Calculated properties

compound & symmetry & case & method & remark & result \\
\hline
RbTl$_{2}$NbSe$_{4}$ & I$\bar{4}$2m & under an applied pressure of 3 GPa & MACE-MPA-0 (machine-learned potential) & - & lowest Γ-point phonon frequency excluding acoustic modes (imaginary reported as negative) 27.20 cm^-1 \\
NbZrN & P4/nmm & - & PBEsol & - & E$_{form}$ -0.9 eV atom⁻¹ \\
InGa$_{2}$Al$_{3}$As$_{6}$ & P3m1 & (0001) plane strained biaxially by +3% & r2SCAN & without LO-TO splitting & top zone-centre optical mode 371 cm^-1 \\
Sn$_{2}$PtS$_{3}$Se$_{3}$ & Cm & under an applied pressure of 1 GPa & HSE06 & - & calculated E$_{gap}$ 1.5 eV \\
Ga$_{4}$NPAs$_{2}$ & I$\bar{4}$ & - & r2SCAN & - & E$_{form}$ -0.4 eV atom⁻¹ \\
TiMo$_{2}$ & Fd$\bar{3}$m & - & EAM (force field) & - & lowest Γ-point phonon frequency excluding acoustic modes (imaginary reported as negative) 88.35 cm^-1 \\
WAg$_{5}$ & R32 & - & HSE06 & - & B$_{0}$ 126 GPa \\
MoN$_{2}$ & P$\bar{6}$m2 & (0001) plane strained biaxially by +2.25% & LDA & - & volume per atom 9 Å³ per atom \\